Within GGA-PBE, BaAsP [P6/mmm] ((1,1) superlattice) is found to have a theoretical density of 4.980 g/cm^3, a mean nearest-neighbor separation of 2.862 angstrom, a unit cell dimension a of 4.494 angstrom, a c-axis lattice parameter of 9.276 angstrom, an As–neighbour distance averaged over the 3 closest atoms of 2.594 angstrom and a P–neighbour distance averaged over the 3 closest atoms of 2.594 angstrom. CuAu-ordered GaSb<sub>0.5</sub>As<sub>0.5</sub> [P-4m2] ((1,1) superlattice) was studied in GGA-PBEsol, where its theoretical density equals 5.462 g/cm^3, its mean nearest-neighbor separation equals 2.522 angstrom, its unit cell dimension a equals 4.166 angstrom, its c-axis lattice parameter equals 5.888 angstrom, its Sb–neighbour distance averaged over the 4 closest atoms equals 2.611 angstrom and its As–neighbour distance averaged over the 4 closest atoms equals 2.493 angstrom. ordered Sn<sub>0.5</sub>Ge<sub>0.5</sub>Se<sub>0.5</sub>Te<sub>0.25</sub>S<sub>0.25</sub> [Pm] ((2,2) superlattice) was studied in r2SCAN+rVV10, where its theoretical density equals 5.569 g/cm^3, its mean nearest-neighbor separation equals 2.633 angstrom, its unit cell dimension a equals 4.662 angstrom, its lattice parameter b equals 3.996 angstrom, its c-axis lattice parameter equals 22.42 angstrom and its ∠(a, c) of the conventional cell equals 90.17 °. Within GGA-PBEsol, ordered Mg<sub>0.5</sub>Zn<sub>0.5</sub>Se [Pmc2<sub>1</sub>] ((1,1) superlattice) is found to have a theoretical density of 4.235 g/cm^3, a mean nearest-neighbor separation of 2.474 angstrom, a unit cell dimension a of 4.081 angstrom, a lattice parameter b of 7.120 angstrom, a c-axis lattice parameter of 6.683 angstrom and a Zn–neighbour distance averaged over the 4 closest atoms of 2.455 angstrom. ordered Ba<sub>0.5</sub>Sr<sub>0.5</sub>ZrO<sub>3</sub> [P4/mmm] was studied in GGA-PBEsol, where its theoretical density equals 5.815 g/cm^3, its mean nearest-neighbor separation equals 2.243 angstrom, its unit cell dimension a equals 4.158 angstrom, its c-axis lattice parameter equals 8.315 angstrom and its Zr–neighbour distance averaged over the 6 closest atoms equals 2.079 angstrom. Within GGA-PBE, Al<sub>3</sub>SbAs<sub>2</sub> [P3m1] is found to have a theoretical density of 3.797 g/cm^3, a mean nearest-neighbor separation of 2.515 angstrom, a unit cell dimension a of 4.171 angstrom, a c-axis lattice parameter of 10.23 angstrom and an Al–neighbour distance averaged over the 4 closest atoms of 2.557 angstrom. GaPd<sub>2</sub>LaSb [P4/nmm] ((1,1) superlattice) was studied in GGA-PBE, where its theoretical density equals 8.397 g/cm^3, its mean nearest-neighbor separation equals 2.758 angstrom, its unit cell dimension a equals 4.536 angstrom, its c-axis lattice parameter equals 10.44 angstrom, its Sb–neighbour distance averaged over the 4 closest atoms equals 2.679 angstrom and its Ga–neighbour distance averaged over the 4 closest atoms equals 2.540 angstrom. Within GGA-PBE, HfSi<sub>2</sub>C<sub>3</sub> [P6<sub>3</sub>mc] is found to have a theoretical density of 6.063 g/cm^3, a mean nearest-neighbor separation of 1.946 angstrom, a unit cell dimension a of 3.237 angstrom, a c-axis lattice parameter of 16.34 angstrom and a Hf–neighbour distance averaged over the 4 closest atoms of 2.130 angstrom. In3AlAs2P2 [Amm2] (1 + 1 superlattice) was studied in GGA-PBE, where its theoretical density equals 4.591 g/cm^3, its mean nearest-neighbor separation equals 2.525 angstrom, its unit cell dimension a equals 4.217 angstrom, its lattice parameter b equals 8.403 angstrom, its c-axis lattice parameter equals 11.91 angstrom and its P–neighbour distance averaged over the 4 closest atoms equals 2.549 angstrom. Within GGA-PBEsol, Ti2Ni2SiGe [R3m] (2 + 2 superlattice) is found to have a theoretical density of 6.083 g/cm^3, a mean nearest-neighbor separation of 2.390 angstrom, a unit cell dimension a of 3.927 angstrom, a c-axis lattice parameter of 38.49 angstrom, a Si–neighbour distance averaged over the 4 closest atoms of 2.393 angstrom and a Ge–neighbour distance averaged over the 4 closest atoms of 2.417 angstrom. Within GGA-PBE, ordered Hf<sub>0.5</sub>Ti<sub>0.5</sub>SiO<sub>4</sub> [Cmmm] ((2,2) superlattice) is found to have a theoretical density of 5.701 g/cm^3, a mean nearest-neighbor separation of 1.853 angstrom, a unit cell dimension a of 6.360 angstrom, a lattice parameter b of 6.496 angstrom, a c-axis lattice parameter of 11.58 angstrom and a Ti–neighbour distance averaged over the 6 closest atoms of 1.974 angstrom. Within r²SCAN, Hf<sub>4</sub>CN<sub>3</sub> [C2/m] is found to have a theoretical density of 13.59 g/cm^3, a mean nearest-neighbor separation of 2.255 angstrom, a unit cell dimension a of 10.65 angstrom, a lattice parameter b of 3.212 angstrom, a c-axis lattice parameter of 5.566 angstrom and a ∠(a, c) of the conventional cell of 99.96 °.